DFT results

We ran r2SCAN's bands and phonons, by Fröhlich's formula on Zn3BeTe4 (space group P-43m) and found that its Fröhlich α (electron or hole, whichever is larger) with r2SCAN phonons is 0.5.

When B3 BeTe is calculated with r2SCAN's bands and phonons, by Fröhlich's formula, the Fröhlich α (electron or hole, whichever is larger) with r2SCAN phonons is 0.2.